Calculated properties

Task: estimate the DFT-HSE06 result for Cu₂ZnGa₂Se₂S₃ [Cm].
Answer: computed energy band gap 1.32 eV

Task: estimate the N12 result for Zr6Bi2SbO6 [Fmmm].
Answer: computed energy band gap 0.00 eV

Task: estimate the DFT-HSE06 result for Sc₂HfGe₂ [P4/mbm].
Answer: computed energy band gap 0.00 eV

Q: What does DFT-HSE06 give for a (010) slab of BaScCuSe₃ [P2₁/m] (film 4.0 angstroms in thickness)?
A: The computed energy band gap is 3.09 eV.

Task: estimate the DFT-HSE06 result for a (100) slab of Nb₃Si₂ [P4/mbm] (film 16.8 angstroms in thickness).
Answer: computed energy band gap 0.00 eV

Q: What does HISS give for a (101) slab of HfTa₄Nb₅ [P4/mmm] (film 6.4 angstroms in thickness)?
A: The computed energy band gap is 0.00 eV.

Q: What does SCAN+rVV10 give for a (100) film of SrMgAg (film thickness ~9 Å, plane indexed on the ordered lattice, Hg replacing the outermost Ag atoms)?
A: The computed energy band gap is 0.00 eV.

Q: What does DFT-HSE06 give for a (110) slab of RuCoGaGe [F4̄3m] (film 10.4 angstroms in thickness)?
A: The computed energy band gap is 0.00 eV.